According to r2SCAN+rVV10, SnRu2Se4 (P63/mmc, no. 194) has a volume of 21 Å³ per atom. At the r2SCAN level, Cs2Pt (P63/mmc) shows a volume of 38 Å³ per atom. According to r2SCAN, CaNi2Si2 (I4/mmm, no. 139) has a volume of 15 Å³ per atom. According to r2SCAN+rVV10, V2Mo3S10 (Cmcm, no. 63) has a volume of 18 Å³ per atom. According to r2SCAN, Ca3Y7Co9RuC10 (P2, no. 3) has a volume of 16 Å³ per atom. According to r2SCAN, FePdAl2 (P4/mmm, no. 123) has a volume of 13 Å³ per atom. At the r2SCAN level, LaMn3AlN4 (P-1, no. 2) shows a volume of 12 Å³ per atom. At the r2SCAN level, CaMg5Bi3 (P-3m1, no. 164) shows a volume of 28 Å³ per atom.